First-principles data

## HgZnBO3 in No. 8
the Bethe-Salpeter equation (on r2SCAN's bands) results
S1 exciton binding energy (BSE): 0.603 eV
first bright exciton energy above S1: 0.000 meV
total oscillator strength per unit volume of the lowest-energy bright exciton: 2.42 per nm³
f_osc (first bright exciton, optimal polarization): 3.6 per nm³
E(S1) − E(T1): 292.9 meV

## Na5Co2Al3O10 in No. 12
the Bethe-Salpeter equation (on r2SCAN's bands) results
S1 exciton binding energy (BSE): 2.455 eV
first bright exciton energy above S1: 1576 meV
E(first non-dark singlet) − E(S1): 1491 meV
total oscillator strength per unit volume of the lowest-energy bright exciton: 0.47 per nm³
f_osc (first bright exciton, optimal polarization): 1.4 per nm³
E(S1) − E(T1): 709.1 meV

## α-CsCl in Pm-3m, gap: G0W0
the Bethe-Salpeter equation (on r2SCAN's bands) results
S1 exciton binding energy (BSE): 0.826 eV
first bright exciton energy above S1: 0.000 meV
E(first non-dark singlet) − E(S1): 0.000 meV
total oscillator strength per unit volume of the lowest-energy bright exciton: 3.15 per nm³
f_osc (first bright exciton, optimal polarization): 3.1 per nm³
E(S1) − E(T1): 139.9 meV

## K3SnS3 in No. 12
the Bethe-Salpeter equation (on r2SCAN's bands) results
S1 exciton binding energy (BSE): 0.794 eV
first bright exciton energy above S1: 0.000 meV
total oscillator strength per unit volume of the lowest-energy bright exciton: 1.25 per nm³
f_osc (first bright exciton, optimal polarization): 3.8 per nm³
E(S1) − E(T1): 500.0 meV

## KZr2(AsO4)3 in No. 167, gap: G0W0
the Bethe-Salpeter equation (on r2SCAN's bands) results
S1 exciton binding energy (BSE): 1.407 eV
first bright exciton energy above S1: 272 meV
E(first non-dark singlet) − E(S1): 272 meV
total oscillator strength per unit volume of the lowest-energy bright exciton: 0.18 per nm³
f_osc (first bright exciton, optimal polarization): 0.3 per nm³

## PtGa6Si2O9 in No. 225, gap: G0W0
the Bethe-Salpeter equation (on r2SCAN's bands) results
S1 exciton binding energy (BSE): 0.169 eV
first bright exciton energy above S1: 20 meV
E(first non-dark singlet) − E(S1): 20 meV
total oscillator strength per unit volume of the lowest-energy bright exciton: 0.52 per nm³
f_osc (first bright exciton, optimal polarization): 0.5 per nm³
E(S1) − E(T1): 43.6 meV

## TiSi3S8 in No. 81
the Bethe-Salpeter equation (on r2SCAN's bands) results
S1 exciton binding energy (BSE): 0.641 eV
first bright exciton energy above S1: 0.000 meV
total oscillator strength per unit volume of the lowest-energy bright exciton: 0.14 per nm³
E(S1) − E(T1): 95.9 meV

## KSbS2 in No. 15
the Bethe-Salpeter equation (on r2SCAN's bands) results
S1 exciton binding energy (BSE): 0.319 eV
E(first non-dark singlet) − E(S1): 143 meV